Calculated properties

1. tetragonal Zn2PtCa in P4/mmm: HSE06 E_form -0.36 eV/atom
2. hexagonal Sc2AsTe in P63/mmc: LDA electronic density of states near the Fermi level (within about 0.2 eV) 0.509 states/eV per atom
3. trigonal GaAl2In3Sb6 in P31m, +1.5% biaxial strain in the (0001) plane: r2SCAN lowest zone-centre optic mode frequency (negative when imaginary) 38.93 cm^-1
4. BeCu2SiS4 in I-42m, +2% biaxial strain in the (100) plane: HSE03 theoretical minimum direct energy gap 2.554 eV
5. Hf2VSe4Te2 in P3m1, on the lattice of Hf2SnSe4Te2: rVV10 theoretical band gap 0.00 eV
6. cubic AlSrO3 in Pm-3m, +3% shear strain between [110] and [001]: PBEsol (remark: without LO-TO splitting) ω_max(Γ) 639 cm^-1
7. Ba2SrS3 in P-3m1: SCAN (remark: doubtful: it includes the strain energy of another functional's geometry) E_form -2.44 eV/atom
8. tetragonal Ga4AgRu2 in I4/mmm: HSE06 lowest zone-centre optic mode frequency (negative when imaginary) 36.96 cm^-1
9. trigonal MgCsSbBr6 in P312, at 1.5 GPa: r²SCAN+D3(BJ) volume 34.7 Å^3/atom
10. Mo3Ag2Cu3 in Amm2, on the lattice of Mo3Rh2Cu3: PBEsol electronic density of states near the Fermi level (within about 0.2 eV) 0.574 states/eV per atom
11. Ti4RhIn in P4/mmm: r2SCAN volume 16.9 Å^3/atom
12. rhombohedral Al2Hf3B4 in R32: PBEsol (remark: doubtful: the cell and its end members may not have kept one structure) ΔE_mix vs. P6/mmm HfB2 and P6/mmm HfAl2 293.1 meV atom⁻¹
13. rhombohedral Hf3Ge3N8 in R-3m: WC (remark: doubtful: it includes the strain energy of another functional's geometry) ΔE_mix vs. Fd-3m Ge3N4 and Fd-3m Hf3N4 179.8 meV atom⁻¹
14. tetragonal Zr3HfH8 in I4/mmm: PET-OMAD-S (machine-learned potential) E_form -0.65 eV/atom
15. rhombohedral Sn3S5Se in R3: LDA lowest zone-centre optic mode frequency (negative when imaginary) 71.61 cm^-1
16. tetragonal Al2In3N5 in I-4m2: PET-OMat-S (machine-learned potential) volume 13.7 Å^3/atom
17. orthorhombic GaAlP2 in Pmn21: PBEsol total (electronic + ionic) dielectric constant 11.2
18. tetragonal CdMgBe2Se4 in I-4: r²SCAN+rVV10+SOC E_form -0.98 eV/atom
19. rhombohedral LaTlTe2 in R3m: PET-MAD-S 1.6 (machine-learned potential) (remark: without LO-TO splitting) ω_max(Γ) 120 cm^-1
20. LaAu2Sn2 in P21/m: HSE06 volume 24.4 Å^3/atom
21. CsKPbF6 in P3m1: HSE06 E_form -2.47 eV/atom
22. MgZnSe2 in Pmn21: PBEsol me* 0.15 m_e
23. orthorhombic Pt5Re in Cmmm: r2SCAN volume 15.1 Å^3/atom
24. orthorhombic W3TiTa2 in Cmmm: MACE-MPA-0 (machine-learned potential) lowest zone-centre optic mode frequency (negative when imaginary) 51.85 cm^-1